DFT results

According to DFT-r2SCAN, InGaAl2Sb4 in Cm (remark: doubtful: it includes the strain energy of another functional's geometry) has a formation energy of -0.24 eV/atom.

According to WC, MnFePtNi9 in Amm2 (remark: doubtful: it includes the strain energy of another functional's geometry) has a formation energy of -0.07 eV/atom.

At the DFT-PBE level, NbTi3Si4 in Pm (remark: doubtful: it includes the strain energy of another functional's geometry) shows a formation energy of -0.72 eV/atom.

At the DFT-PBEsol level, Hf2ZrGeO8 in Amm2 shows a formation energy of -2.96 eV/atom.

At the DFT (LDA) level, CdPbAs2 in Aem2 (remark: doubtful: it includes the strain energy of another functional's geometry) shows a formation energy of 0.10 eV/atom.

According to DFT-PBE, CaCu3Sn4O12 in Im-3 has a formation energy of -1.42 eV/atom.

According to DFT-PBE, Ru2SnSeS2 in Pc has a formation energy of -0.35 eV/atom.

At the AM05 level, Ga5P4As in Cm shows a formation energy of -0.39 eV/atom.

At the DFT-PBE level, Cd4SeTe3 in P-4m2 shows a formation energy of -0.49 eV/atom.

According to SevenNet-l3i5 (machine-learned potential), cubic antiperovskite Ca3SnO has a formation energy of -1.63 eV/atom.

According to revPBE, Ba2ZrTiO6 in P4/mmm (remark: doubtful: it includes the strain energy of another functional's geometry) has a formation energy of -2.99 eV/atom.

At the MACE-MPA-0 (machine-learned potential) level, Sc5NiSb3 in P63/mcm shows a formation energy of -0.79 eV/atom.